Crystal  Symmetry  Case  Functional  Result
ZnAg2SiTe4  I-4, no. 82  -  vdW-DF-C09  Debye temperature ΘD from the average sound velocity 165.8 K
Y3PdIn5  P-62m  -1.5% uniaxial strain along [1-100]  DFT (PBEsol)  volume 23.1 A^3/atom